DFT results

compound; space group; system; functional; remark; result; experimental value
Ga2AlP3; Imm2; -; DFT-PBE; -; atomic volume 20.9 Å³ per atom; -
rhombohedral N5Ti4Zr; R-3m; +1.6% (0001) biaxial strain; MACE-MPA-0 (machine-learned potential); -; "energy difference ΔE with respect to the unstrained lattice 7.131 meV atom⁻¹; direction-averaged in-plane stress σ_ip (positive for tension) 6.971 GPa"; -
cubic perovskite AlLaO3; -; -; DFT-r2SCAN; -; calculated direct band gap 4.137 eV; AlLaO3 (perovskite, R-3c): band gap 5.6 eV
rhombohedral CGeSi6; R3; -3% biaxial strain in (0001), no Poisson relaxation; DFT-r2SCAN; -; "average nearest-neighbour interatomic distance 2.093 angstrom; shortest center-to-vertex distance in the C coordination polyhedron 1.964 angstrom; first-shell C bond distance (max.) 2.074 angstrom"; -
trigonal In4SSe3; P3m1; -; PBE+D3(BJ); -; "elastic stiffness constant C13 13.71 GPa; elastic stiffness constant C33 34.77 GPa; elastic stiffness constant C44 10.37 GPa"; -
rutile O2Ti; -; +2.4% (110) biaxial strain; GW (G0W0@PBE); -; calculated direct band gap 3.053 eV; unstrained O2Ti (rutile, P42/mnm): smallest direct gap 3.2 eV
orthorhombic O2SnZn; Pmma; -; DFT (LDA); -; atomic volume 16.9 Å³ per atom; -
monoclinic NbO2; C2/m; -; DFT-PBE; doubtful: it includes the strain energy of another functional's geometry; E_f -2.49 eV atom⁻¹; NbO2 (I41/a): formation enthalpy -796.2 kJ/mol (298 K)
hexagonal HfMn; P-6m2; -; MACE-MPA-0 (machine-learned potential); "not the ground state; doubtful: it relaxed to a cell whose proportions differ from the given one's by over 8%"; E_f 0.20 eV atom⁻¹; -
MgGeO3; P4mm; at 0.5 GPa; PBE+D3(BJ); doubtful; hole effective mass m_h* harmonically averaged over directions 1.171 m_e; -
orthorhombic NbReS2Te2; Pmn21; +1.2% (001) biaxial strain; r2SCAN+D3(BJ); -; "first-shell Nb bond distance (max.) 2.886 angstrom; strain perpendicular to the (001) plane -1.136 %"; -
rhombohedral C5Nb2WZr2; R-3m; -; revPBE; -; E_f -0.60 eV atom⁻¹; -
monoclinic HfSi4Ti2W; Pm; -; DFT (LDA); -; atomic volume 14.6 Å³ per atom; -
cubic CoNb; Pm-3m; ε_[111] = +1%, uniaxial; DFT (LDA); -; "D(E) averaged from about 0.4 eV below to about 0.4 eV above E_F 1.438 states/eV per atom; largest local spin magnetic moment μ_spin 0.678 μ_B; energy difference ΔE with respect to the unstrained lattice 0.336 meV atom⁻¹; uniaxial stress (+ tensile, − compressive) 0.770 GPa"; -
AlSiGeNbO8; I-4m2; -; revTPSS; -; hole effective mass m_h* harmonically averaged over directions 2.266 m_e; -
monoclinic CrO2Pt; C2/m; -; DFT-PBE; -; "D(E) averaged from about 0.4 eV below to about 0.4 eV above E_F 0.182 states/eV per atom; largest local spin magnetic moment μ_spin 2.566 μ_B"; -
NaBrF2; R-3m; -; GW (G0W0@PBE); -; calculated direct band gap 6.829 eV; -
trigonal Cu2PbSnTe5; P3m1; -; rev-vdW-DF2; -; "unit-cell edge length a 4.129 angstrom; unit cell dimension c 16.75 angstrom; crystal density 7.325 g/cm3; average nearest-neighbour interatomic distance 2.823 angstrom"; -
monoclinic As2Ga4PSb; Cm; constrained to the In4PAs2Sb lattice; DFT-r2SCAN; -; calculated energy gap 0.00 eV; -
tetragonal SZr; P4/nmm; +2% biaxial strain in (100), no Poisson relaxation; LDA (VWN); -; "D(E) averaged from about 0.2 eV below to about 0.2 eV above E_F 0.669 states/eV per atom; ⟨v_F⟩ 4.973 10⁵ m/s"; -
orthorhombic Ga2HgS4; Ama2; -; DFT-PBE; doubtful: it includes the strain energy of another functional's geometry; energy per atom referenced to the I-4 atomic arrangement 43.98 meV atom⁻¹; -
Mo4SSeTe6; -; two-dimensional crystal; r2SCAN+D3(BJ); -; D(E) averaged from about 0.2 eV below to about 0.2 eV above E_F 0.287 states/eV per atom; -
orthorhombic S8Ti3Zr; C222; -1% (001) biaxial strain; MACE-MPA-0 (machine-learned potential); -; "energy difference ΔE with respect to the unstrained lattice 0.858 meV atom⁻¹; direction-averaged in-plane stress σ_ip (positive for tension) -0.661 GPa"; -
orthorhombic Al6Ni3PtRh2; Pmm2; +1.5% (100) biaxial strain; DFT-PBE; -; D(E) averaged from about 0.4 eV below to about 0.4 eV above E_F 0.428 states/eV per atom; -
monoclinic Mo5W; C2/m; +3% (100) biaxial strain; MACE-MPA-0 (machine-learned potential); -; atomic volume 16.2 Å³ per atom; -
cubic Ga4Mn; Im-3m; ε = -3% along [110], all other strain components zero; CHGNet 0.3.0 (machine-learned potential); -; "energy difference ΔE with respect to the unstrained lattice 5.694 meV atom⁻¹; uniaxial stress (+ tensile, − compressive) -3.381 GPa"; -
orthorhombic As3Ga2Sb; Imm2; constrained to the Ga2AlAs3 lattice; DFT-PBE; -; "average nearest-neighbour interatomic distance 2.432 angstrom; mean Sb-site bond distance (CN = 4) 2.730 angstrom"; -
tetragonal Gd2Se5SrZn; I4/mcm; -; PBE+U; -; "unit-cell edge length a 8.048 angstrom; unit cell dimension c 14.17 angstrom"; -
monoclinic CN2Nb4Ta2; C2; ε_[001] = -0.5%, uniaxial; SCAN; -; D(E) averaged from about 0.2 eV below to about 0.2 eV above E_F 0.305 states/eV per atom; -
hexagonal BGaNSb; P-6m2; -; PBE+D3(BJ); -; "Voigt–Reuss–Hill shear modulus 30.69 GPa; Young's modulus E in the Hill approximation 79.29 GPa; elastic stiffness constant C11 289.4 GPa; elastic stiffness constant C12 114.3 GPa; elastic stiffness constant C13 6.75 GPa; elastic stiffness constant C33 33.72 GPa"; -
CuPt-type GaInP2; -; -; HSE06@PBE; -; calculated direct band gap 1.454 eV; band gap 1.85 eV (CuPt-ordered, 298 K, ordered alloy, smallest gap observed)
tetragonal CaH4Rb2; I4/mmm; -1% (110) biaxial strain; WC; -; "hole effective mass m_h* harmonically averaged over directions 1.335 m_e; energy difference ΔE with respect to the unstrained lattice 0.544 meV atom⁻¹; direction-averaged in-plane stress σ_ip (positive for tension) -0.443 GPa"; -